DFT results

| Formula | Symmetry | Method | Calculated band-gap energy [eV] |
|---|---|---|---|
| orthorhombic K8P2S | Immm | HSE | 1.3 |